{"formula": "orthorhombic Ag3 In1 Pd3 Sb1", "sg": "Imm2", "case": "-1.2% isotropic strain within the (010) plane", "xc": "GGA-PBEsol", "density of states within about 0.2 eV of the Fermi energy [states/eV per atom]": 0.388, "energy relative to the unstrained structure [meV/atom]": 3.256, "mean in-plane stress (negative in compression) [GPa]": -2.592}
{"formula": "tetragonal La4 P1 Se3", "sg": "I4/mmm", "case": "+1.5% isotropic strain within the (001) plane", "xc": "r2SCAN meta-GGA", "ε_zz (z normal to the (001) plane) [%]": -0.369}